- IrRh₂Fe (I-4m2): r2SCAN + spin-orbit coupling magnetocrystalline anisotropy constant 0.20 MJ/m³, magneto-crystalline anisotropy energy E_MCA 0.068 meV per magnetic atom
- VFe2Pd8 (C2/m): r2SCAN + spin-orbit coupling magnetocrystalline anisotropy constant 0.27 MJ/m³, magneto-crystalline anisotropy energy E_MCA 0.091 meV per magnetic atom, anisotropy field 1.6 T, hardness parameter κ 1.37, theoretical limit of the magnetic energy product (BH)_max 36 kJ/m³